Computed values

formula & symmetry & theory & result \\
\hline
TaPt & #51 & PET-OMAD-S (machine-learned potential) & Voigt–Reuss–Hill shear modulus 109.1 GPa; isotropic Young's modulus in the Voigt–Reuss–Hill (VRH) scheme 286.1 GPa; Poisson's ratio (Voigt–Reuss–Hill average) 0.311; longitudinal sound speed in the polycrystalline material 4.508 km/s; shear sound speed (polycrystalline) 2.358 km/s; elastic-constant Debye temperature TD 312.2 K \\
zincblende magnesium telluride & - & PET-OMAD-S (machine-learned potential) & Voigt–Reuss–Hill shear modulus 8.99 GPa; isotropic Young's modulus in the Voigt–Reuss–Hill (VRH) scheme 25.11 GPa; elastic modulus C11 46.70 GPa; elastic modulus C12 37.41 GPa; elastic modulus C44 13.96 GPa; Poisson's ratio (Voigt–Reuss–Hill average) 0.397 \\
Co2Pt2Al & #12 & EAM (force field) & Voigt–Reuss–Hill shear modulus 60.23 GPa; isotropic Young's modulus in the Voigt–Reuss–Hill (VRH) scheme 164.7 GPa; Poisson's ratio (Voigt–Reuss–Hill average) 0.367; longitudinal sound speed in the polycrystalline material 4.647 km/s; shear sound speed (polycrystalline) 2.130 km/s; elastic-constant Debye temperature TD 301.0 K \\
Au2AsPO8 & C2 & SevenNet-0 (machine-learned potential) & Voigt–Reuss–Hill shear modulus 12.97 GPa; isotropic Young's modulus in the Voigt–Reuss–Hill (VRH) scheme 33.22 GPa; highest Γ-point phonon frequency of the simulation cell 949.7 cm⁻¹; E_mix (ref. AuPO4 and AuAsO4, both C2/c) 3.832 meV atom⁻¹; Poisson's ratio (Voigt–Reuss–Hill average) 0.281; longitudinal sound speed in the polycrystalline material 2.780 km/s \\
Cu2CdTiS2Se2 & #42 & GGA-PBEsol & Voigt–Reuss–Hill shear modulus 16.45 GPa; isotropic Young's modulus in the Voigt–Reuss–Hill (VRH) scheme 46.01 GPa; Poisson's ratio (Voigt–Reuss–Hill average) 0.398; longitudinal sound speed in the polycrystalline material 4.394 km/s; shear sound speed (polycrystalline) 1.807 km/s \\
BeInAlTe2Se2 & #5 & MACE-MPA-0 (machine-learned potential) & Voigt–Reuss–Hill shear modulus 21.40 GPa; isotropic Young's modulus in the Voigt–Reuss–Hill (VRH) scheme 54.42 GPa; highest Γ-point phonon frequency of the simulation cell 452.7 cm⁻¹; E_mix (ref. BeInAlSe4 and BeInAlTe4, both I-4) 11.64 meV atom⁻¹; Poisson's ratio (Voigt–Reuss–Hill average) 0.272; longitudinal sound speed in the polycrystalline material 3.794 km/s \\
LiAgGa2Se4 & #82 & MACE-MPA-0 (machine-learned potential) & Voigt–Reuss–Hill shear modulus 16.56 GPa; isotropic Young's modulus in the Voigt–Reuss–Hill (VRH) scheme 43.39 GPa; elastic modulus C11 52.85 GPa; elastic modulus C12 29.03 GPa; elastic modulus C13 32.31 GPa; elastic modulus C33 49.92 GPa \\
BaSiSe3 & #12 & GGA-PBEsol & Voigt–Reuss–Hill shear modulus 11.36 GPa; isotropic Young's modulus in the Voigt–Reuss–Hill (VRH) scheme 30.20 GPa; Poisson's ratio (Voigt–Reuss–Hill average) 0.329; longitudinal sound speed in the polycrystalline material 3.044 km/s; shear sound speed (polycrystalline) 1.537 km/s \\